Calculated properties

Ge1 Nb1 Si1 Ti1 (space group Pmm2) (-1% isotropic strain within the (001) plane) was studied in r²SCAN+rVV10, where its average DOS within approximately ±0.2 eV of the Fermi level equals 0.473 states/eV per atom.

Within RPBE, a sheet of WPt2S6 is found to have an average DOS within approximately ±0.2 eV of the Fermi level of 0.624 states/eV per atom.

Within PBEsol, Nb1 Si2 V1 (space group Pmmm) (fixed ZrNbSi2 cell) is found to have an average DOS within approximately ±0.2 eV of the Fermi level of 0.769 states/eV per atom and an average v_F of 4.629 10⁵ m/s.

Within PBEsol, BeCdNF (space group P3m1) (at 5 GPa) is found to have an average DOS within approximately ±0.2 eV of the Fermi level of 0.210 states/eV per atom and an average v_F of 1.975 10⁵ m/s.